Computed values

When BF3 adsorbed on the Mo (111) facet is calculated with rev-vdW-DF2, the nearest-neighbour F_ads–Mo_surf distance is 2.31 Å, the nearest-neighbour B_ads–Mo_surf distance is 2.31 Å and the d_F–B of the adsorbed species is 1.46 Å.